DFT results

Crystal & Space group & Functional & Result \\
\hline
Fr4Be3O5 & C2/c & r2SCAN & mean Bader basin volume V_Bader of Fr 35.0 Å3; mean Bader basin volume V_Bader of Be 1.6 Å3; mean Bader basin volume V_Bader of O 18.7 Å3 \\
La₂Zn₂Ge & C2/m & r2SCAN & mean Bader basin volume V_Bader of La 24.3 Å3; mean Bader basin volume V_Bader of Zn 21.2 Å3; mean Bader basin volume V_Bader of Ge 27.9 Å3 \\
AgMgCr₂O₈ & C2/m & r2SCAN & mean Bader basin volume V_Bader of Ag 14.7 Å3; mean Bader basin volume V_Bader of Mg 4.7 Å3; mean Bader basin volume V_Bader of Cr 7.3 Å3; mean Bader basin volume V_Bader of O 15.2 Å3 \\
Pd₅Pt₃ & I4̄m2 & r2SCAN & mean Bader basin volume V_Bader of Pd 14.2 Å3; mean Bader basin volume V_Bader of Pt 16.4 Å3 \\